DFT results

PBEsol gives WMo2N3 in P63/mmc, hexagonal ((0001) in-plane biaxial strain of -1.6%) a calculated band gap of 0.00 eV.

PBE+SOC predicts that an isolated sheet of Ge3S5Te has a calculated band gap of 0.00 eV.

GW (G0W0@PBE) predicts that ordered Sn0.25Si0.75 in P-4m2, tetragonal has a calculated band gap of 0.60 eV.

When C (diamond, Fd-3m) is measured, the band gap is 5.45 eV (undoped). r²SCAN gives C in Fd-3m, cubic (under +5.4% shear between [110] and [001]) a calculated band gap of 4.11 eV.

HSE06 gives MnCl2 in C2/m a calculated band gap of 4.89 eV.

HSE06@PBE gives scheelite-type ZrGeO4 a calculated band gap of 5.98 eV.

GW (G0W0@PBE) predicts that Ca3P2 in P-3m1, trigonal (+1% strain applied along the [11-20] axis) has a calculated band gap of 1.74 eV.

GW (G0W0@PBE) predicts that ScCu2InO4 in P2/m, monoclinic has a calculated band gap of 2.33 eV.

r²SCAN predicts that Rb4RhAuC4 in P-3m1, trigonal has a calculated band gap of 0.69 eV.

LDA predicts that WMo3S8 in Pmm2 has a calculated band gap of 0.84 eV.

PBEsol predicts that MoGa4 in Immm, orthorhombic (P = 4 GPa) has a calculated band gap of 0.00 eV.

GW (G0W0@PBE) predicts that ordered Sc0.25In0.25Ga0.5N in Pm, monoclinic (+4.5% strain applied along the [100] axis) has a calculated band gap of 1.92 eV.

Experimentally, unstrained Te (hexagonal, P3121) has a band gap of 0.33 eV. PBE+D3(BJ) gives trigonal Te in P3121, trigonal ((11-20) in-plane biaxial strain of +0.75%) a calculated band gap of 0.00 eV.

optB88-vdW predicts that Li2PtGa in F-43m, cubic (biaxially strained by +3% in the (110) plane, cell otherwise fixed) has a calculated band gap of 0.00 eV.

PBE0 gives Ga2AlSb3 in Cm a calculated band gap of 1.42 eV.

LAK predicts that K2PbSnO3 in C2 (+2% biaxial strain in the (001) plane, other dimensions held) has a calculated band gap of 1.58 eV.